r2SCAN+rVV10 run on Pm-3m ZrRh3(110) on P-4m2 AlGaAs2(100) [zincblende (110)] finished: shortest film–substrate distance = 2.26 Å, interface dipole barrier = -0.10 eV
r2SCAN+rVV10 run on P6222 NbSi2(0001) on F-43m ZnTe(110) finished: shortest film–substrate distance = 2.41 Å, interface dipole barrier = -0.32 eV
r2SCAN+rVV10 run on La3TaO7 (110)/SiO2 (100) (P41212) interface finished: shortest film–substrate distance = 1.59 Å
r2SCAN+rVV10 run on ThNi2 (0001)/LaOF (101) interface finished: shortest film–substrate distance = 1.88 Å, interface dipole barrier = 1.29 eV